{"compound": "rhombohedral LiGaS₂(11-20) slab", "space_group": "R3m", "system": "3.6 Å thick film", "method": "MACE-MPA-0 (machine-learned potential)", "surface energy [J/m2]": 0.0}
{"compound": "gamma-SnF₂(001) slab", "space_group": "P4₁2₁2", "system": "12.4 Å thick film", "method": "LDA", "remark": "doubtful: it includes the strain energy of another functional's geometry", "surface energy [J/m2]": 0.3}
{"compound": "K2Te", "space_group": "Fm-3m", "system": "(111) surface, 19.0 Å film", "method": "PBE", "surface energy [J/m2]": 0.1}
{"compound": "CdTe(110) slab", "system": "11.4 Å thick film", "method": "PBEsol", "surface energy [J/m2]": 0.3}